DFT results

HSE06 gives a F–P defect pair (F_i–P_N) in hexagonal gallium nitride (net magnetization 0 μB (q = +1), 1 μB (q = 0)) (remark: one charge is never the lowest (negative U); from an extrapolated curve; such values missed their lab check) a relaxation energy (charge 0, from the geometry of charge +1) of 2.15 eV.